DFT results

rev-vdW-DF2 gives the reaction MoO2(acac)2(g) + 1/6 O3(g) → Mo(s) + 7/2 CH3CHO(g) + 3 CO(g) (acac: acetylacetonate) (remark: this method missed its lab check, putting depositions too far uphill) a ΔE_elec of reaction of 5.47 eV, a reaction free energy at 200 °C with each gas at 1 bar of 0.76 eV, a reaction free energy at 300 °C with each gas at 1 bar of -0.13 eV and a reaction free energy at 400 °C with each gas at 1 bar of -1.00 eV.
optB88-vdW//rev-vdW-DF2 gives the reaction 29/4 NiSi2(s) + NiCp(NO)(g) → 1/4 Si3N4(s) + 33/4 NiSi(s) + 1/2 SiO2(s) + 5 SiC(s) + 5/2 H2(g) (remark: this method missed its lab check, putting depositions too far uphill) a ΔE_elec of reaction of -11.86 eV, a reaction free energy at 200 °C with each gas at 1 bar of -12.43 eV, a reaction free energy at 300 °C with each gas at 1 bar of -12.44 eV and a reaction free energy at 400 °C with each gas at 1 bar of -12.45 eV.
rev-vdW-DF2 gives the reaction Ni(PF3)4(g) + 2 SiHCl3(g) + 2 H2(g) → NiSi2(s) + 4 PF3(g) + 6 HCl(g) (remark: this method missed its lab check, putting depositions too far uphill) a ΔE_elec of reaction of 5.31 eV, a reaction free energy at 200 °C with each gas at 1 bar of 1.47 eV, a reaction free energy at 300 °C with each gas at 1 bar of 0.73 eV and a reaction free energy at 400 °C with each gas at 1 bar of 0.01 eV.
RPBE//rev-vdW-DF2 predicts that the reaction 5 TaN(s) + NH3(g) → Ta5N6(s) + 3/2 H2(g) (remark: not checked against measurements) has a ΔE_elec of reaction of 0.42 eV, a reaction free energy at 200 °C with each gas at 1 bar of -0.15 eV, a reaction free energy at 300 °C with each gas at 1 bar of -0.19 eV and a reaction free energy at 400 °C with each gas at 1 bar of -0.25 eV.
r²SCAN+rVV10//rev-vdW-DF2 gives the reaction Ta(CH3O)5(g) + 2 SiH3CH3(g) → TaSi2(s) + 5 CO(g) + 19/2 H2(g) + 2 CH4(g) (remark: this method missed its lab check, putting depositions too far uphill) a ΔE_elec of reaction of 10.62 eV, a reaction free energy at 200 °C with each gas at 1 bar of 0.77 eV, a reaction free energy at 300 °C with each gas at 1 bar of -0.90 eV and a reaction free energy at 400 °C with each gas at 1 bar of -2.58 eV.
r²SCAN+rVV10//rev-vdW-DF2 gives the reaction Ru(acac)2(CO)2(g) + 10 SiHCl3(g) → RuSi(s) + 5 SiCl4(g) + 4 SiCl2(g) + 5 C2H2(g) + 2 CO(g) + 2 H2(g) + 2 HCl(g) + 4 H2O(g) (acac: acetylacetonate) (remark: this method missed its lab check, putting depositions too far uphill) a ΔE_elec of reaction of 22.08 eV, a reaction free energy at 200 °C with each gas at 1 bar of 12.05 eV, a reaction free energy at 300 °C with each gas at 1 bar of 10.14 eV and a reaction free energy at 400 °C with each gas at 1 bar of 8.23 eV.
r²SCAN+rVV10//rev-vdW-DF2 predicts that the reaction RhF6(g) + B2H6(g) → Rh(s) + 2 BF3(g) + 3 H2(g) (remark: this method missed its lab check, putting depositions too far uphill) has a ΔE_elec of reaction of -13.74 eV, a reaction free energy at 200 °C with each gas at 1 bar of -15.80 eV, a reaction free energy at 300 °C with each gas at 1 bar of -16.17 eV and a reaction free energy at 400 °C with each gas at 1 bar of -16.54 eV.
RPBE//rev-vdW-DF2 predicts that the reaction Ir(CH2CHCH2)3(g) + AlI3(g) + 3/2 H2(g) → IrAl(s) + 3 CH3CHCH2(g) + 3/2 I2(g) (remark: this method missed its lab check, putting depositions too far uphill) has a ΔE_elec of reaction of -1.69 eV, a reaction free energy at 200 °C with each gas at 1 bar of -2.56 eV, a reaction free energy at 300 °C with each gas at 1 bar of -2.78 eV and a reaction free energy at 400 °C with each gas at 1 bar of -2.99 eV.
rev-vdW-DF2 predicts that the reaction TiCpCl3(g) + 5/2 [AlI3]2(g) + 15/2 H2(g) → Al3Ti(s) + AlCp(g) + AlCl3(g) + 15 HI(g) (remark: this method missed its lab check, putting depositions too far uphill) has a ΔE_elec of reaction of 17.06 eV, a reaction free energy at 200 °C with each gas at 1 bar of 12.17 eV, a reaction free energy at 300 °C with each gas at 1 bar of 11.28 eV and a reaction free energy at 400 °C with each gas at 1 bar of 10.41 eV.
r²SCAN+rVV10//rev-vdW-DF2 gives the reaction 2 MoSi2(s) + MoH2Cp2(g) → 3 MoC(s) + 4 SiC(s) + 3 CH4(g) (remark: this method missed its lab check, putting depositions too far uphill) a ΔE_elec of reaction of -5.77 eV, a reaction free energy at 200 °C with each gas at 1 bar of -6.89 eV, a reaction free energy at 300 °C with each gas at 1 bar of -7.08 eV and a reaction free energy at 400 °C with each gas at 1 bar of -7.28 eV.
r²SCAN+rVV10//rev-vdW-DF2 predicts that the reaction Ir(acac)3(g) + 5/8 chd(g) → Ir(s) + 9/8 C6H6(g) + 29/8 CH3CHO(g) + 19/8 CH2CO(g) (acac: acetylacetonate, chd: 1,3-cyclohexadiene) (remark: this method missed its lab check, putting depositions too far uphill) has a ΔE_elec of reaction of 4.83 eV, a reaction free energy at 200 °C with each gas at 1 bar of -0.37 eV, a reaction free energy at 300 °C with each gas at 1 bar of -1.33 eV and a reaction free energy at 400 °C with each gas at 1 bar of -2.27 eV.
r²SCAN+rVV10//rev-vdW-DF2 predicts that the reaction Ru(C2H5)Cp(CO)2(g) + 8 O2(g) → Ru(s) + 9 CO2(g) + 5 H2(g) (remark: this method missed its lab check, putting depositions too far uphill) has a ΔE_elec of reaction of -31.36 eV, a reaction free energy at 200 °C with each gas at 1 bar of -34.54 eV, a reaction free energy at 300 °C with each gas at 1 bar of -35.07 eV and a reaction free energy at 400 °C with each gas at 1 bar of -35.60 eV.